- gas-phase fragmentation of the Ir(NH2)⁻ anion to Ir⁻ + NH2: ωB97M-V//ωB97X-D3(BJ) (remark: not checked against measurements) dissociation energy at 0 K 2.60 eV
- In2O3 with an amorphous structure, O atom (neighbours In at 2.08 Å (which has 5 O), In at 2.28 Å (6 O), In at 2.32 Å (6 O), In at 2.52 Å (6 O)), defect-free, quenched sample 2, 1 eV broadening, energy scale calibrated to ZnO's measured peak: r2SCAN with a full core hole (remark: not checked against measurements; a learned potential made the glass) σ_peak of the O K-edge absorption (single peak) 0.92 Mb
- pristine RuAl (110) facet, surface Al atom (bonded to 6 Ru and 3 Al, and to In of the adsorbate; level with the adsorbate-free surface's top heavy atom; one of 2 alike) beside reacted InMe3 (split into CH3In (on Al and Ru) and 2 × CH3 (on Al and Ru)), coverage 1.00 per nm²: RPBE ΔSCF on r2SCAN+rVV10 geometries (remark: its lab check passed, but had no case like this; other products may be lower) Al 2p3/2 binding energy shift relative to the substrate peak 0.26 eV
- Al atom dissolved interstitially in amorphous CaMgSi2O6, charge +3, mean over cells: r2SCAN+rVV10 on r2SCAN geometries (remark: not checked against measurements; a learned potential made the glass; a lower path may be missing) migration barrier over 10 Å from the lowest-energy site 3.98 eV